Computed values

PET-MAD-S 1.6 (machine-learned potential) gives MgCdZn2S4 (magnesium cadmium zinc sulfide) (P3m1) (remark: without LO-TO splitting) a top optical phonon of 382 cm-1.
PET-MAD-S 1.6 (machine-learned potential) predicts that K2PbSiTe4 (C2/m) (remark: without LO-TO splitting) has a top optical phonon of 236 cm-1.
MACE-MPA-0 (machine-learned potential) predicts that PdNiGaAs (palladium nickel gallium arsenide) (Pmn21) (remark: without LO-TO splitting) has a top optical phonon of 221 cm-1.
DFT (PBEsol) gives the Ru-Ir-Zn-Sn compound RuIrZnSn (P4mm) (remark: without LO-TO splitting) a top optical phonon of 224 cm-1.
PET-MAD-S 1.6 (machine-learned potential) predicts that RuC2 (ruthenium carbide) (Pmmn) (remark: without LO-TO splitting) has a top optical phonon of 1410 cm-1.
MACE-MPA-0+D3(BJ) (machine-learned potential) gives ScInN2 (scandium indium nitride) (P3m1) (remark: without LO-TO splitting) a top optical phonon of 519 cm-1.
EAM (force field) gives the Ag-Cu-Al compound AgCu4Al5 (Cm) (remark: doubtful: it relaxed to a cell whose proportions differ from the given one's by over 8%; without LO-TO splitting) a top optical phonon of 305 cm-1.
PET-MAD-S 1.6 (machine-learned potential) gives TiMoSi2 (titanium molybdenum silicide) (Pmn21) (remark: doubtful: it relaxed to a cell whose proportions differ from the given one's by over 8%; without LO-TO splitting) a top optical phonon of 464 cm-1.
DFT (PBE) gives the Ba-Hf-Zn compound BaHfZn2 (P4/mmm) (remark: without LO-TO splitting) a top optical phonon of 149 cm-1.
DFT (PBE) gives MoSiC2 (R3m) (remark: without LO-TO splitting) a top optical phonon of 764 cm-1.
MACE-MPA-0 (machine-learned potential) gives Co2AgCu2 (C2/m) (remark: without LO-TO splitting) a top optical phonon of 211 cm-1.
DFT (PBEsol) predicts that Li2TaNbO6 (lithium tantalum niobium oxide) (R-3) (remark: without LO-TO splitting) has a top optical phonon of 890 cm-1.
MACE-MPA-0 (machine-learned potential) predicts that In2AlPAs2 (Imm2) (remark: without LO-TO splitting) has a top optical phonon of 371 cm-1.
PET-OMat-S (machine-learned potential) gives the Ag-Cu-Sn compound Ag2CuSn (Pmn21) (remark: without LO-TO splitting) a top optical phonon of 160 cm-1.
DFT (PBE) gives Cd3HgS2Se2 (Cm) (remark: without LO-TO splitting) a top optical phonon of 257 cm-1.
SevenNet-0 (machine-learned potential) predicts that Na2ZnGeO4 (C2221) (remark: without LO-TO splitting) has a top optical phonon of 736 cm-1.
MACE-MPA-0 (machine-learned potential) gives HfZrSi2 (hafnium zirconium silicide) (P21/m) (remark: without LO-TO splitting) a top optical phonon of 350 cm-1.
DFT (PBEsol) gives HfZrN2 (hafnium zirconium nitride) (P4/mmm) (remark: without LO-TO splitting) a top optical phonon of 526 cm-1.
DFT (PBEsol) predicts that CoNiGeSi (Pmc21) (remark: without LO-TO splitting) has a top optical phonon of 398 cm-1.
PET-OMAD-S (machine-learned potential) gives WMoSi4 (tungsten molybdenum silicide) (C2/m) (remark: without LO-TO splitting) a top optical phonon of 429 cm-1.
PET-OMAD-S (machine-learned potential) gives WGeSi (C2/m) (remark: without LO-TO splitting) a top optical phonon of 381 cm-1.
PET-OMat-S (machine-learned potential) predicts that YScAlN3 (C2/m) (remark: without LO-TO splitting) has a top optical phonon of 646 cm-1.
PET-MAD-S 1.6 (machine-learned potential) predicts that MgAl7 (R-3m) (remark: without LO-TO splitting) has a top optical phonon of 344 cm-1.
r2SCAN meta-GGA predicts that ZrTi4N5 (zirconium titanium nitride) (I4/m) (remark: without LO-TO splitting) has a top optical phonon of 624 cm-1.
DFT (PBEsol) gives TaVP2 (tantalum vanadium phosphide) (Imm2) (remark: without LO-TO splitting) a top optical phonon of 408 cm-1.
DFT (PBE) gives MgZnSe2 (magnesium zinc selenide) (P63mc) (remark: without LO-TO splitting) a top optical phonon of 316 cm-1.
DFT (PBE) gives In3Ga2As3Sb2 (R3m) (remark: without LO-TO splitting) a top optical phonon of 238 cm-1.
PET-OMat-S (machine-learned potential) predicts that the Fe-Pt-Ni compound Fe2PtNi (Pmmm) (remark: without LO-TO splitting) has a top optical phonon of 242 cm-1.
PET-MAD-S 1.6 (machine-learned potential) predicts that SnGe2SeTe2 (P3m1) (remark: without LO-TO splitting) has a top optical phonon of 184 cm-1.
DFT (PBE) gives La4BiSb (lanthanum bismuth antimonide) (I4mm) (remark: without LO-TO splitting) a top optical phonon of 124 cm-1.
DFT (PBEsol) predicts that WRuO4 (tungsten ruthenium oxide) (Cmmm) (remark: without LO-TO splitting) has a top optical phonon of 773 cm-1.
PBE+D3(BJ) gives Sb2STe2 (R3m) (remark: without LO-TO splitting) a top optical phonon of 210 cm-1.